First-principles data

According to GGA-PBEsol, HgInAlTe$_4$ (space group I$\bar{4}$) (under uniaxial strain of -1.2% in the [110] direction) has an energy relative to the unstrained cell of 0.763 meV/atom and a uniaxial stress, positive in tension of -0.581 GPa.
At the GGA-PBEsol level, GaBAs2 (space group R3m) (+3% biaxial strain in the (0001) plane) (remark: doubtful) shows an energy relative to the unstrained cell of 18.52 meV/atom.
At the PET-MAD-S 1.6 (machine-learned potential) level, Ba$_2$PbSnO$_6$ (space group P4/mmm) (biaxial ε$_∥$ = -1.5%, (001) plane) shows an energy relative to the unstrained cell of 6.654 meV/atom and a mean in-plane stress, positive in tension of -4.820 GPa.
According to MACE-MPA-0 (machine-learned potential), SrTiO3 (space group Imma) (-2.4% biaxial strain in the (001) plane) has an energy relative to the unstrained cell of 15.46 meV/atom and a mean in-plane stress, positive in tension of -8.650 GPa.
At the WC level, Mg$_3$Se$_2$Te (space group P3m1) (biaxial ε$_∥$ = -1.5%, (0001) plane) shows an energy relative to the unstrained cell of 2.853 meV/atom and a mean in-plane stress, positive in tension of -1.068 GPa.
At the PET-OMat-S (machine-learned potential) level, VCoSi (space group F$\bar{4}$3m) (biaxial ε$_∥$ = +2%, (001) plane) shows an energy relative to the unstrained cell of 10.69 meV/atom and a mean in-plane stress, positive in tension of 6.416 GPa.
At the PET-OMat-S (machine-learned potential) level, BaSrTi$_2$O$_6$ (space group I4mm) (+1.8% shear, axes [100] and [001]) (remark: doubtful: the cells may differ in a second way, such as a distortion that only some of them made, so their differences needn't come from the stated change) shows an energy relative to the unstrained cell of 0.049 meV/atom and a shear stress of 1.133 GPa.
At the GGA-PBE level, zinc-blende AlAs (space group F-43m) (+2% biaxial strain in the (111) plane, other dimensions held) shows an energy relative to the unstrained cell of 9.349 meV/atom and a mean in-plane stress, positive in tension of 3.059 GPa.